Computed values

Calculations on C15 YbFe2 with DFT-r2SCAN yield an elastic constant (C11) of 112 GPa, an elastic constant (C12) of 51.1 GPa and an elastic constant (C44) of 37.6 GPa.

With r²SCAN+U, we obtain for SrCa7Mn6Ti2O23 (P1) an elastic constant (C44) of 91.9 GPa, an elastic constant (C55) of 90.6 GPa, an elastic constant (C66) of 96.3 GPa, an elastic constant (C14) of 1.6 GPa, an elastic constant (C15) of -1.6 GPa and an elastic constant (C16) of 3.8 GPa.

Calculations on TiTa3(PO4)6 (P1) with r²SCAN+U yield an elastic constant (C44) of 42.1 GPa, an elastic constant (C55) of 40.6 GPa, an elastic constant (C66) of 51.1 GPa, an elastic constant (C14) of 12.0 GPa, an elastic constant (C15) of 6.6 GPa and an elastic constant (C16) of 2.4 GPa.

Calculations on 3R-MoSe2 (R3m) with r²SCAN+rVV10 yield an elastic constant (C11) of 186 GPa, an elastic constant (C12) of 46.7 GPa, an elastic constant (C13) of 14.1 GPa, an elastic constant (C33) of 43.9 GPa, an elastic constant (C44) of 15.4 GPa and an elastic constant (C14) of 3.7 GPa.

Calculations on RuRh2Ge4 (C2/m) with DFT-r2SCAN yield an elastic constant (C46) of -1.8 GPa.

Calculations on BaVO3Cl (Pnma) with DFT-r2SCAN yield an elastic constant (C11) of 98.8 GPa, an elastic constant (C12) of 24.8 GPa, an elastic constant (C13) of 34.4 GPa, an elastic constant (C22) of 172 GPa, an elastic constant (C23) of 37.1 GPa and an elastic constant (C33) of 76.3 GPa.

With DFT-r2SCAN, we obtain for ZrTaIr2 (Amm2) an elastic constant (C44) of 22.1 GPa, an elastic constant (C55) of 104 GPa and an elastic constant (C66) of 124 GPa.

Calculations on FeNiCuGe2 (Pmma) with DFT-r2SCAN yield an elastic constant (C44) of 74.1 GPa, an elastic constant (C55) of 50.0 GPa and an elastic constant (C66) of 84.8 GPa.

Calculations on Ti4Sn(PO4)6 (R-3) with DFT-r2SCAN yield an elastic constant (C11) of 124 GPa, an elastic constant (C12) of 5.7 GPa, an elastic constant (C13) of 60.3 GPa, an elastic constant (C33) of 179 GPa, an elastic constant (C44) of 65.2 GPa and an elastic constant (C14) of -10.3 GPa.

Calculations on Cu2CdGeTe2S2 (C2) with DFT-r2SCAN yield an elastic constant (C11) of 94.0 GPa, an elastic constant (C12) of 51.8 GPa, an elastic constant (C13) of 39.2 GPa, an elastic constant (C22) of 85.2 GPa, an elastic constant (C23) of 52.6 GPa and an elastic constant (C33) of 94.3 GPa.

With DFT-r2SCAN, we obtain for Na3NpO4(OH)2·2H2O (P21/c) an elastic constant (C44) of 13.5 GPa, an elastic constant (C55) of 17.3 GPa, an elastic constant (C66) of 11.8 GPa, an elastic constant (C15) of -1.9 GPa, an elastic constant (C25) of -2.7 GPa and an elastic constant (C35) of -7.8 GPa.

Calculations on BaSr3Pd8 (R3m) with DFT-r2SCAN yield an elastic constant (C11) of 137 GPa, an elastic constant (C12) of 66.8 GPa, an elastic constant (C13) of 61.1 GPa, an elastic constant (C33) of 142 GPa, an elastic constant (C44) of 29.3 GPa and an elastic constant (C14) of -7.8 GPa.

With DFT-r2SCAN, we obtain for Er3Al5O12 garnet an elastic constant (C11) of 347 GPa, an elastic constant (C12) of 118 GPa and an elastic constant (C44) of 119 GPa.

Calculations on Y3ScO6 (Ia-3) with DFT-r2SCAN yield an elastic constant (C11) of 233 GPa, an elastic constant (C12) of 113 GPa and an elastic constant (C44) of 76.3 GPa.

Calculations on Ba8SrPt4 (C2/m) with DFT-r2SCAN yield an elastic constant (C46) of 1.3 GPa.

With DFT-r2SCAN, we obtain for LaSc(BO3)2 (R-3) an elastic constant (C11) of 276 GPa, an elastic constant (C12) of 120 GPa, an elastic constant (C13) of 105 GPa, an elastic constant (C33) of 154 GPa, an elastic constant (C44) of 46.8 GPa and an elastic constant (C14) of 22.9 GPa.

Calculations on NaCuO2 (C2/m) with DFT-r2SCAN yield an elastic constant (C11) of 77.5 GPa, an elastic constant (C12) of 30.8 GPa, an elastic constant (C13) of 42.5 GPa, an elastic constant (C22) of 330 GPa, an elastic constant (C23) of 61.6 GPa and an elastic constant (C33) of 159 GPa.

With DFT-r2SCAN, we obtain for CsS2O4 (P21/c) an elastic constant (C46) of 1.5 GPa.

Calculations on Zn3N2 (Ia-3) with DFT-r2SCAN yield an elastic constant (C11) of 223 GPa, an elastic constant (C12) of 117 GPa and an elastic constant (C44) of 75.5 GPa.

With DFT-r2SCAN, we obtain for SrScIrO6 (P312) an elastic constant (C11) of 184 GPa, an elastic constant (C12) of 101 GPa, an elastic constant (C13) of 60.7 GPa, an elastic constant (C33) of 93.1 GPa, an elastic constant (C44) of 41.8 GPa and an elastic constant (C15) of -14.6 GPa.

With r²SCAN+rVV10, we obtain for C22H27CoO6Ti (P1) an elastic constant (C24) of 3.8 GPa, an elastic constant (C25) of 0.2 GPa, an elastic constant (C26) of 0.9 GPa, an elastic constant (C34) of -1.4 GPa, an elastic constant (C35) of -2.7 GPa and an elastic constant (C36) of -0.1 GPa.

Calculations on C12H2AgBr2N4 (P-1) with r²SCAN+rVV10 yield an elastic constant (C24) of -13.6 GPa, an elastic constant (C25) of -3.6 GPa, an elastic constant (C26) of 9.4 GPa, an elastic constant (C34) of -15.8 GPa, an elastic constant (C35) of -0.8 GPa and an elastic constant (C36) of 1.0 GPa.

Calculations on GdMoO4Br (P-1) with DFT-r2SCAN yield an elastic constant (C11) of 102 GPa, an elastic constant (C12) of 19.4 GPa, an elastic constant (C13) of 41.8 GPa, an elastic constant (C22) of 126 GPa, an elastic constant (C23) of 20.0 GPa and an elastic constant (C33) of 112 GPa.

Calculations on C11H21O2P (P-1) with r²SCAN+rVV10 yield an elastic constant (C24) of -1.6 GPa, an elastic constant (C25) of -0.9 GPa, an elastic constant (C26) of -1.2 GPa, an elastic constant (C34) of -1.9 GPa, an elastic constant (C35) of -2.3 GPa and an elastic constant (C36) of 1.9 GPa.

With DFT-r2SCAN, we obtain for FeCoNi6 (P4/mmm) an elastic constant (C11) of 371 GPa, an elastic constant (C12) of 94.1 GPa, an elastic constant (C13) of 172 GPa, an elastic constant (C33) of 300 GPa, an elastic constant (C44) of 136 GPa and an elastic constant (C66) of 67.1 GPa.

Calculations on Ba4LaIr3O12 (C2/m) with DFT-r2SCAN yield an elastic constant (C11) of 160 GPa, an elastic constant (C12) of 70.6 GPa, an elastic constant (C13) of 95.1 GPa, an elastic constant (C22) of 166 GPa, an elastic constant (C23) of 87.0 GPa and an elastic constant (C33) of 193 GPa.

Calculations on Ta2CrB6 (P6/mmm) with DFT-r2SCAN yield an elastic constant (C11) of 640 GPa, an elastic constant (C12) of 110 GPa, an elastic constant (C13) of 158 GPa, an elastic constant (C33) of 381 GPa and an elastic constant (C44) of 203 GPa.

With DFT-r2SCAN, we obtain for SrCoZnGa2 (P4/mmm) an elastic constant (C11) of 203 GPa, an elastic constant (C12) of 12.2 GPa, an elastic constant (C13) of 11.5 GPa, an elastic constant (C33) of 184 GPa, an elastic constant (C44) of 19.6 GPa and an elastic constant (C66) of 16.1 GPa.

With DFT-r2SCAN, we obtain for Cu2HgSnSe3S (Cm) an elastic constant (C46) of -0.2 GPa.

With r²SCAN+rVV10, we obtain for Mg4MnSe5 (Cm) an elastic constant (C11) of 83.2 GPa, an elastic constant (C12) of 33.1 GPa, an elastic constant (C13) of 38.9 GPa, an elastic constant (C22) of 79.0 GPa, an elastic constant (C23) of 42.6 GPa and an elastic constant (C33) of 73.5 GPa.

With DFT-r2SCAN, we obtain for HfZrFe4 (F-43m) an elastic constant (C11) of 245 GPa, an elastic constant (C12) of 93.8 GPa and an elastic constant (C44) of 102 GPa.

Calculations on C6H10INO2 (P-1) with r²SCAN+rVV10 yield an elastic constant (C45) of 1.8 GPa, an elastic constant (C46) of 0.5 GPa and an elastic constant (C56) of 2.6 GPa.